DFT results

P-6m2 MoP(10-10) on 4H SiC(10-10) by r²SCAN+rVV10 with HSE06 band edges (remark: this method failed a lab check: a barrier's change between two metals on one substrate) -> Schottky barrier height for electrons 1.54 eV, Schottky barrier height for holes 1.61 eV
wurtzite-derived CdGeN$_2$, carriers: electrons by HSE06 hybrid DFT -> min[E$_{CB2}$(k) − E$_{CB1}$(k)] for k near the CBM (HSE06, up to 5 eV) 3.01 eV